According to MACE-MPA-0 (machine-learned potential), EuPtAlGa2 (space group Imm2) has a formation energy of -0.77 eV/atom.